Computed values

HSE06 run on Rb₄IrO₄ (space group I4/m), (100) face, 4.1-Å-thick slab (remark: not the ground state) finished: calculated band-gap energy = 1.00 eV
r2SCAN run on Y₂ZrSb₃ (space group I4/mmm), (110) face, 12.0-Å-thick slab finished: calculated band-gap energy = 0.00 eV
PBEsol run on AuCu4 (space group Immm), (010) surface, 7.1 Å film finished: calculated band-gap energy = 0.00 eV
PBEsol run on Cd₄ZnSe₃S₂ (space group C2) finished: calculated band-gap energy = 0.76 eV
HISS+SOC run on K2PbSn2Se4 (space group C2/m) finished: calculated band-gap energy = 1.16 eV
r2SCAN run on La₂ScGe₂ (space group P4/mbm), (100) face, 7.5-Å-thick slab finished: calculated band-gap energy = 0.00 eV
r²SCAN+D4+SOC run on Sr₂Au₂Al (space group Fdd2), (100) face, 10.8-Å-thick slab finished: calculated band-gap energy = 0.00 eV
HSE03 run on LaNi₄Zn₂ (space group I4/mmm) finished: calculated band-gap energy = 0.00 eV